Computed values

When a (110) slab of cubic AsMgPt [No. 216] (8.6-Å-thick slab) is calculated with r2SCAN+SOC, the density of states within about 0.2 eV of the Fermi level is 0.358 states/eV per atom.
When a (110) slab of cubic AgInLaSr [No. 216] (8.2-Å-thick slab) is calculated with r2SCAN+SOC (remark: doubtful), the density of states within about 0.2 eV of the Fermi level is 0.785 states/eV per atom.
We ran DFT-HSE06 on a slab model of the (101) surface of AuCa$_4$Pt (~12 Å thick ({111} of the parent cubic lattice), outermost Ca replaced by Sr) and found that its density of states within about 0.2 eV of the Fermi level is 0.262 states/eV per atom.
We ran DFT-r2SCAN on tetragonal Ag$_2$InMg$_2$ [No. 127] (remark: doubtful) and found that its density of states within about 0.2 eV of the Fermi level is 0.220 states/eV per atom.
When a (110) slab of tetragonal Pt$_5$TiV$_4$ [No. 123] (7.6-Å-thick slab) is calculated with optB88-vdW, the density of states within about 0.2 eV of the Fermi level is 1.296 states/eV per atom.
When a (11-20) slab of trigonal CMoV [No. 156] (5.9-Å-thick slab) is calculated with DFT-HSE06, the density of states within about 0.2 eV of the Fermi level is 0.449 states/eV per atom.
When a (001) slab of orthorhombic FeGeNb [No. 62] (10.5-Å-thick slab) is calculated with PBEsol+SOC, the density of states within about 0.2 eV of the Fermi level is 0.829 states/eV per atom, the largest spin moment on one atom is 2.460 μB and the largest orbital moment on one atom, in size is 0.085 μB.
When the (110) surface of LaNiAu2 [Cmcm] (11.5 Å film) is calculated with r2SCAN+rVV10, the density of states within about 0.2 eV of the Fermi level is 0.544 states/eV per atom.